First-principles data

TaSi2 in P6222, dissolved Pd, rich limits set by the pure elements or spontaneous vacancies, ignoring other compounds | r2SCAN meta-GGA (remark: not checked against measurements) | activation energy for interstitial diffusion at equilibrium under Ta-rich conditions, referenced to the most stable site: 4.54 eV | activation energy for interstitial diffusion at equilibrium under Si-rich conditions, referenced to the most stable site: 3.85 eV
ZrB2 in P6/mmm, dissolved Sn, rich limits set by the pure elements or spontaneous vacancies, ignoring other compounds | PBEsol on r2SCAN geometries (remark: not checked against measurements; may not be converged with the cell's size; this route is in doubt) | activation energy for interstitial diffusion at equilibrium under Zr-rich conditions, referenced to the most stable site: 10.51 eV | activation energy for interstitial diffusion at equilibrium under B-rich conditions, referenced to the most stable site: 12.43 eV